First-principles data

With r²SCAN+rVV10, we obtain for cubic perovskite rubidium manganese trifluoride a bulk elastic modulus of 73 GPa. In experiments on it, the bulk modulus is 68 GPa (cubic perovskite, adiabatic).